DFT results

Task: estimate the HSE06 with spin-orbit coupling result for Tl2CdAs2Te5 (P3m1, #156).
Answer: valence-band-edge valley splitting calculated with HSE06 83 meV and HSE06 lowest direct band gap minus fundamental band gap, both including spin–orbit coupling 0.28 eV

Task: estimate the r2SCAN result for La4MgO6Te (P4/mmm, #123).
Answer: average volume per atom 17.9 Å^3/atom

Task: estimate the r2SCAN result for AlBr2O4(ClO2) (P1, #1).
Answer: high-frequency dielectric constant 2.77, lowest zone-centre optical mode frequency 70 cm^-1 and highest optical phonon frequency for q → 0 including the nonanalytic term 862 cm^-1

Q: What does optB86b-vdW give for SnPH2I (Immm, #71)?
A: The crystal density is 3.79 g cm⁻³ and the E_hull (compound itself excluded from the hull) is 73 meV per atom.

Task: estimate the r²SCAN linear response result for Sr2CoO3 (C2/m, #12) (transition: Curie).
Answer: mean-field Curie temperature from linear-response theory 304 K, θ_CW (linear response) 172 K, magnon bandwidth from linear-response theory 215 meV and spin-wave stiffness D from linear response 42 meV Å²

Task: estimate the PBEsol result for CaMg7B2 (P3m1).
Answer: formation energy -0.04 eV atom⁻¹

Task: estimate the r²SCAN+rVV10 result for Sillén-type BaBiO2Br.
Answer: crystal density 6.71 g cm⁻³, E_hull (compound itself excluded from the hull) -76 meV per atom and crystal binding energy relative to isolated atoms 4.58 eV atom⁻¹

Q: What does r2SCAN give for Ba5Tl2In3Sn (P-6m2, #187)?
A: The formation energy is -0.60 eV atom⁻¹.

Task: estimate the r2SCAN result for LuGaF6 (R-3, #148) (remark: without LO-TO splitting).
Answer: highest Γ-point phonon frequency 635 cm^-1

Q: What does r2SCAN give for NdRe2B2 (Fddd, #70) (remark: 4f moments left out)?
A: The magnetization M is 0.00 μ_B/atom.

Q: What does r²SCAN+rVV10 give for Sr3YSbTe3 (P4/mmm, #123)?
A: The average volume per atom is 34.9 Å^3/atom.

Q: What does an independent-particle absorption spectrum (r²SCAN+rVV10, shifted to HSE06's gap) give for YInP2 (P3m1) (gap: HSE06, wavelength: 589, thickness: 500)?
A: The computed energy of the absorption threshold above the fundamental gap is 0.37 eV, the variation of the optical absorption onset with polarisation is 0.33 eV, the α at λ = 589 nm is 16.10 per μm, the maximum theoretical power conversion efficiency (PCE) of a solar absorber layer 500 nm thick is 21.1 %, the RI at 589 nm is 4.80 and the birefringence (λ = 589 nm) is 0.504.

Q: What does r2SCAN give for MgAuGa (Pnma)?
A: The crystal density is 8.94 g cm⁻³, the E_hull (compound itself excluded from the hull) is -30 meV per atom, the crystal binding energy relative to isolated atoms is 3.10 eV atom⁻¹ and the D(E_F) is 0.30 per eV per atom.

Task: estimate the r2SCAN result for Ca2Y3Ge3 (P63/mcm).
Answer: rms Fermi velocity 3.12 10⁵ m/s

Q: What does r2SCAN give for PdAg4Cd2In2 (Fmmm)?
A: The average volume per atom is 18.7 Å^3/atom.

Task: estimate the r²SCAN+rVV10, averaged at 300 K result for BaPbS2 (P4/mmm, #123).
Answer: mean hole effective mass m_h* 0.25 m0

Q: What does r²SCAN+rVV10 give for caesium metaarsenite (Ima2, #46)?
A: The crystal density is 4.18 g cm⁻³ and the crystal binding energy relative to isolated atoms is 3.99 eV atom⁻¹.

Q: What does DD-RSH-CAM with spin-orbit coupling give for NaH2S(SeH) (P2_1, #4)?
A: The computed lowest direct band-to-band transition energy minus band gap in DD-RSH-CAM is 0.02 eV.

Q: What does r²SCAN+rVV10 give for potassium metatitanate (Cmc2_1, #36)?
A: The magnetization M is 0.00 μ_B/atom.

Task: estimate the r²SCAN+D4 result for AcGeTe4 (Pmn21).
Answer: average volume per atom 32.5 Å^3/atom

Task: estimate the PBEsol result for ReZn4 (I4/m, #87).
Answer: magnetization M 0.00 μ_B/atom

Q: What does r2SCAN give for NbSeS (Cm, #8)?
A: The formation energy is -1.07 eV atom⁻¹.

Q: What does r2SCAN give for P2Se2S (C2, #5)?
A: The high-frequency dielectric constant is 7.01.

Q: What does r2SCAN give for La3Lu4Pd2Ag3 (P4/mmm, #123)?
A: The magnetization M is 0.00 μ_B/atom.

Task: estimate the r²SCAN+D4, averaged at 300 K result for CuTeSeCl (P2_1/c, #14).
Answer: mean hole effective mass m_h* 2.37 m0

Task: estimate the r²SCAN+rVV10 result for Ca3In4N3 (I4/mmm, #139).
Answer: crystal density 5.49 g cm⁻³, E_hull (compound itself excluded from the hull) 81 meV per atom, crystal binding energy relative to isolated atoms 3.77 eV atom⁻¹ and D(E_F) 0.17 per eV per atom

Task: estimate the r2SCAN result for ThIrP (P-6m2, #187).
Answer: formation energy -1.38 eV atom⁻¹

Task: estimate the r²SCAN+rVV10 result for CsSrBr3 (Pnma).
Answer: magnetization M 0.00 μ_B/atom

Q: What does r²SCAN+rVV10 give for RbSb4O6Cl (P6/mmm, #191)?
A: The formation energy is -1.50 eV atom⁻¹.

Q: What does r2SCAN give for δ-zirconium(II) hydride (Fm-3m, #225)?
A: The magnetization M is 0.00 μ_B/atom.

Task: estimate the r²SCAN+rVV10 result for RbInBr2 (Amm2, #38).
Answer: formation energy -1.35 eV atom⁻¹

Task: estimate the r2SCAN result for Cs3Ta3O6(BO3)2 (P31m, #157).
Answer: shear modulus G 72 GPa and Young modulus 179 GPa